Simulation summary

Task: estimate the r2SCAN result for Ir3 Ru1 Si4 Y2 (P4̄m2, tetragonal).
Answer: CIELAB lightness L* 74, CIE a* 2, color parameter b* 0.00 and chroma (C*_ab) 2

Q: What does r2SCAN give for N1 S1 Zr6 (R32, rhombohedral)?
A: The CIELAB lightness L* is 77, the CIE a* is 0.00, the color parameter b* is 1 and the chroma (C*_ab) is 1.

Q: What does r2SCAN give for Au1 Cu5 Pd2 (I4/mmm, tetragonal)?
A: The CIELAB lightness L* is 83, the CIE a* is 1, the color parameter b* is 5 and the chroma (C*_ab) is 5.

Q: What does r²SCAN+rVV10 give for Bi2 Th1 (P4/nmm, tetragonal)?
A: The CIELAB lightness L* is 75, the CIE a* is -3, the color parameter b* is -3 and the chroma (C*_ab) is 4.

Q: What does r2SCAN give for Ti2Ni (I4/mcm)?
A: The CIELAB lightness L* is 78, the CIE a* is -2, the color parameter b* is 3 and the chroma (C*_ab) is 3.

Q: What does r2SCAN give for Ni3 Y4 Zn1 (Pmm2, orthorhombic)?
A: The CIELAB lightness L* is 80, the CIE a* is 0.00, the color parameter b* is 2 and the chroma (C*_ab) is 2.

Task: estimate the r2SCAN result for V6CrFe2 (P-3m1).
Answer: CIELAB lightness L* 81, CIE a* 1, color parameter b* 1 and chroma (C*_ab) 2

Task: estimate the r²SCAN+rVV10 result for Ta1 Te3 (Cmcm, orthorhombic).
Answer: CIELAB lightness L* 71, CIE a* 1, color parameter b* -5 and chroma (C*_ab) 5

Task: estimate the r²SCAN+rVV10 result for La8GeSb3Te4 (R-3m).
Answer: CIELAB lightness L* 63, CIE a* -3, color parameter b* -1 and chroma (C*_ab) 3

Task: estimate the r2SCAN result for Pd2 Sb2 Sr1 Zr1 (P3̄m1, trigonal).
Answer: CIELAB lightness L* 71, CIE a* 4, color parameter b* 3 and chroma (C*_ab) 5

Task: estimate the r2SCAN result for Cu5ZnGe (Cmmm).
Answer: CIELAB lightness L* 85, CIE a* 5, color parameter b* 12 and chroma (C*_ab) 13

Q: What does r2SCAN give for Hf1 Mo2 (P6₃/mmc, hexagonal)?
A: The CIELAB lightness L* is 84, the CIE a* is 0.00, the color parameter b* is 3 and the chroma (C*_ab) is 3.

Task: estimate the r2SCAN result for Al3 Pd1 Sc2 (R3̄m, rhombohedral).
Answer: CIELAB lightness L* 79, CIE a* -1, color parameter b* 10 and chroma (C*_ab) 10

Q: What does r2SCAN give for La2Ir4AuAs3 (P-4m2)?
A: The CIELAB lightness L* is 75, the CIE a* is -1, the color parameter b* is -1 and the chroma (C*_ab) is 1.

Q: What does r2SCAN give for Ag1 Ga8 Pd2 (C2/m, monoclinic)?
A: The CIELAB lightness L* is 89, the CIE a* is -1, the color parameter b* is 0.00 and the chroma (C*_ab) is 1.

Q: What does r2SCAN give for Mg5 Rh1 Y1 (Cmcm, orthorhombic)?
A: The CIELAB lightness L* is 84, the CIE a* is 2, the color parameter b* is 1 and the chroma (C*_ab) is 2.